According to r2SCAN, La2Ni3AuGe4 in P-4m2 has a mean atoms-in-molecules (AIM) charge on La of 1.55 e, a mean atoms-in-molecules (AIM) charge on Ni of -0.38 e, a mean atoms-in-molecules (AIM) charge on Au of -0.86 e and a mean atoms-in-molecules (AIM) charge on Ge of -0.28 e.
According to r2SCAN, Na<sub>3</sub>U<sub>2</sub>NpS<sub>6</sub> in C2/m has an average volume of sodium atoms by Bader partitioning of 9.5 Å³, an average volume of uranium atoms by Bader partitioning of 21.3 Å³, an average volume of neptunium atoms by Bader partitioning of 21.2 Å³ and an average volume of sulfur atoms by Bader partitioning of 32.4 Å³.
At the r2SCAN+rVV10 level, Hg<sub>3</sub>PaSe<sub>2</sub>Br<sub>6</sub> in C2/m shows a heat of formation of -0.9 eV/atom.
According to r2SCAN+U, Mn2O3 in R-3 has a K<sub>0</sub> of 194 GPa. In the lab, Mn2O3 (phase not stated) shows a bulk modulus of 169.1 GPa.
At the r2SCAN level, La<sub>2</sub>RhIrAl<sub>4</sub> in Amm2 shows a reflectivity (450 nm) of 48 %, a reflectivity (550 nm) of 52 %, a reflectivity (633 nm) of 54 % and a reflectivity (650 nm) of 55 %.
According to r2SCAN+U, Co<sub>2</sub>HTeO<sub>6</sub> in P1 has a Co 3d orbital occupancy per atom of 7.1, a band center ε_3d − E<sub>VBM</sub> of occupied Co states of -2.31 eV, a H 1s orbital occupancy per atom of 0.3, a band center ε_1s − E<sub>VBM</sub> of occupied H states of -7.12 eV, a Te 5s orbital occupancy per atom of 0.7 and a band center ε_5s − E<sub>VBM</sub> of occupied Te states of -9.98 eV.
At the r2SCAN + SOC level, Ba<sub>4</sub>SrTe<sub>5</sub> in I4/mmm shows an electronic band gap at the r2SCAN+SOC level of 1.69 eV.
According to r2SCAN, Cu<sub>7</sub>GaSi<sub>2</sub> in I4/mmm has an optical absorption per unit volume of a small spherical particle in water between 400 and 700 nm of 32 μm²/μm³ and an optical absorption per unit volume of a small spherical particle in water between 700 and 1350 nm of 1.4 μm²/μm³.